Computed values

Within LDA, AlGa5N5As (space group P-6m2) (remark: doubtful: it includes the strain energy of another functional's geometry) is found to have an enthalpy of formation of 0.02 eV atom⁻¹.